First-principles data

formula, symmetry, system, theory, remark, work function [eV]
PaO2, Fm-3m, "(110) surface, 3.8 Å film", HSE06, -, 2.57
TaMo3ReS10, -, "In_Mo (site 3 of 3) in a sheet, sublattice concentration 1/6", HISS, doubtful, 5.60
orthorhombic Pd3Au3Cu2, "Immm, orthorhombic", "(100) facet, 3.9 Å thick", r²SCAN, -, 5.00
trigonal palladium trifluoride (PdF3), "P321, trigonal", "(10-10) facet, 15.6 Å thick", PBEsol, -, 7.95